Simulation summary

Calculations on orthorhombic PdPt31S32 (space group Immm) with DFT (r2SCAN) yield a density of 9.98 g/cm³, an energy above competing phases of 0 meV/atom and a cohesive energy of 4.84 eV/atom.